DFT results

compound  system  method  remark  result
W(CO)6 adsorbed on bare Ir(111)  coverage 0.98 per nm², intact  r2SCAN+rVV10  this method missed its lab check; at best metastable, as a reacted form is lower in r2SCAN+rVV10  adsorption energy (negative if bound) -2.04 eV
NH adsorbed on the hydroxylated α-Al₂O₃ (0001) surface (15.3 bridging OH nm⁻²)  coverage 0.73 per nm², intact  HSE06-D3//r2SCAN+rVV10  not checked against measurements; at best metastable, as a reacted form is lower in r2SCAN+rVV10  adsorption energy (negative if bound) -0.53 eV
SiI₂(CH₃)₂/Mo(110)  -  RPBE//rev-vdW-DF2  the same calculation in rev-vdW-DF2 missed its lab check; some starts fell apart, so it may be short-lived  adsorption energy (negative if bound) -0.21 eV; formation energy (against CH4(g), SiH4(g), HI(g) and H2(g)) -0.97 eV
GaEt3 adsorbed on bare monoclinic ZrO2(-111)  coverage 0.75 per nm², intact  rev-vdW-DF2//r2SCAN+rVV10  not checked against measurements  adsorption energy (negative if bound) -1.43 eV
octafluorocyclobutane adsorbed on β-Si3N4(0001) with 6.0 F and 6.0 NH per nm²  coverage 0.67 per nm², intact  HSE06-D3//r2SCAN+rVV10  not checked against measurements  adsorption energy (negative if bound) -0.34 eV
NiCl₂ adsorbate on Ni-terminated δ-Ni₂Si(100) (lattice axes b < a < c)  -  rev-vdW-DF2  this method missed its lab check  adsorption energy (negative if bound) -3.88 eV; formation energy (against Ni(s), HCl(g) and H2(g)) -2.46 eV
CH3 adsorbed on Rh(111) precovered with 1.9 acac per nm²  1.57 nm² cell, acac: acetylacetonate  RPBE//rev-vdW-DF2  the same calculation in rev-vdW-DF2 missed its lab check on clean surfaces  adsorption energy (negative if bound) -1.37 eV
adsorbed CH₃F on Si-terminated tetragonal WSi₂(112)  -  RPBE//rev-vdW-DF2  the same calculation in rev-vdW-DF2 missed its lab check  adsorption energy (negative if bound) 0.06 eV; formation energy (against CH4(g), HF(g) and H2(g)) 1.27 eV
SiMe4 adsorbed on bare AlN(10-10)  coverage 1.08 per nm², intact  HSE06-D3//r2SCAN+rVV10  not checked against measurements; at best metastable, as a reacted form is lower in r2SCAN+rVV10  adsorption energy (negative if bound) -1.20 eV
ZrCl₄ on amorphous SiO₂ with fluorine at 4.1 per nm²  coverage 0.69 per nm², intact  HSE06-D3//r2SCAN+rVV10  not checked against measurements; one small patch, and a learned potential made the glass; the surface is metastable, as it has a lower form  adsorption energy (negative if bound) -0.77 eV
EtNH2 adsorbed on hydroxylated monoclinic HfO2(-111), with 2.3 terminal OH and 2.3 bridging OH per nm²  coverage 0.76 per nm², intact  HSE06-D3//r2SCAN+rVV10  not checked against measurements  adsorption energy (negative if bound) -1.64 eV
C₂H₄ on the (0001) face of hydroxylated hexagonal La₂O₃ with 10.0 OH/nm²  coverage 0.83 per nm², intact  RPBE-D3//r2SCAN+rVV10  not checked against measurements; one of several forms of this termination; the surface is metastable, as it has a lower form  adsorption energy (negative if bound) -0.37 eV
O3 adsorbed on bare anatase TiO2(101)  coverage 0.86 per nm², intact  ωB97M-V//r2SCAN+rVV10  -  adsorption energy (negative if bound) -0.52 eV
AlEt3 adsorbed on hydroxylated rutile SnO2(110), with 4.7 terminal OH and 4.7 bridging OH per nm²  coverage 0.78 per nm², intact  HSE06-D3//r2SCAN+rVV10  not checked against measurements; the gap nearly closes, so it's sensitive to the cell and method; depends on the slab's thickness; counts from the monomer, though the vapour can be largely dimers; at best metastable, as a reacted form is lower in r2SCAN+rVV10  adsorption energy (negative if bound) -1.52 eV
SiHCl₃ adsorbate on the silicon-terminated (111) face of TiSi₂ in the C54 structure  -  optB88-vdW//rev-vdW-DF2  the same calculation in rev-vdW-DF2 missed its lab check; an adsorbed state has a lower form, perhaps behind a barrier; a pose with a barely broken bond is lower; some starts fell apart, so it may be short-lived  adsorption energy (negative if bound) -0.48 eV; formation energy (against HCl(g), SiH4(g) and H2(g)) -2.97 eV
fluorine atom adsorbed on the clean (110) facet of RuAl  coverage 1.00 per nm²  rev-vdW-DF2  the same calculation in r2SCAN+rVV10 missed its lab check  adsorption energy (negative if bound) -4.74 eV; adsorption energy (against half a free F2 molecule) -3.56 eV
(3-dimethylaminopropyl)dimethylindium adsorbed on bare amorphous InGaZnO4  coverage 0.86 per nm², intact  r2SCAN+rVV10  not checked against measurements; partly dissociated, with a bond stretched by over 18%; one small patch, and a learned potential made the glass; at best metastable, as a reacted form is lower in r2SCAN+rVV10  adsorption energy (negative if bound) -2.10 eV
NH₃ adsorbed on the Ru(0001) surface at an ethylbenzene precoverage of 1.3 nm⁻²  1.59 nm² cell, PhEt: ethylbenzene  r2SCAN+rVV10//rev-vdW-DF2  the same calculation in rev-vdW-DF2 missed its lab check on clean surfaces  adsorption energy (negative if bound) -1.10 eV
AlMe2Cl adsorbed on bare β-Mo2N(001)  coverage 0.69 per nm², intact  r2SCAN+rVV10  this method missed its lab check; counts from the monomer, though the vapour can be largely dimers; the surface is metastable, as it has a lower form  adsorption energy (negative if bound) -2.77 eV
N₂H₄(ads) on clean Pt(111)  coverage 0.94 per nm², intact  RPBE  the same calculation in r2SCAN+rVV10 missed its lab check  adsorption energy (negative if bound) -0.81 eV
ZnMe2 adsorbed on Si(100)-(2×1), with one H on each dimer atom  coverage 0.85 per nm², intact  r2SCAN+rVV10  not checked against measurements; at best metastable, as a reacted form is lower in r2SCAN+rVV10  adsorption energy (negative if bound) -0.39 eV
chd adsorbed on Ru/Si-terminated CsCl-type RuSi(110)  chd: 1,3-cyclohexadiene  RPBE//rev-vdW-DF2  the same calculation in rev-vdW-DF2 missed its lab check  adsorption energy (negative if bound) -0.05 eV; formation energy (against CH4(g) and H2(g)) 7.21 eV
SiMe2(NMe2)2 adsorbed on fluorinated β-Ga2O3(010), with 2.9 terminal F and 8.7 bridging F per nm²  coverage 0.73 per nm², intact  ωB97M-V//r2SCAN+rVV10  not checked against measurements; the surface is metastable, as it has a lower form  adsorption energy (negative if bound) -2.52 eV
CO adsorbed at the fluorinated (10-10) face of wurtzite ZnO, 11.9 F per square nanometre  coverage 0.75 per nm², intact  HSE06-D3//r2SCAN+rVV10  not checked against measurements; the surface is metastable, as it has a lower form; a bond of the surface opens  adsorption energy (negative if bound) -0.23 eV